Formula & Space group & System & Theory & Result \\
\hline
PbBiO₂F & P2₁/m, #11 & -1.5% uniaxial strain along [001] & DFT (PBEsol) & lowest optical phonon at the zone centre (negative if imaginary) 58.00 cm⁻¹; mean electronic relative permittivity 5.097; long-wavelength refractive index (mean over directions) 2.258 \\
ScRh₂CuB & P4/mmm, #123 & - & DFT (r2SCAN) & lowest optical phonon at the zone centre (negative if imaginary) 44.29 cm⁻¹ \\
Zr₂Co₂NiPd & C2/m, #12 & - & SevenNet-0 (machine-learned potential) & lowest optical phonon at the zone centre (negative if imaginary) 41.92 cm⁻¹ \\
Mg₃Sc₃Zn₂Al & P6̄2m, #189 & - & HSEsol & lowest optical phonon at the zone centre (negative if imaginary) 97.48 cm⁻¹ \\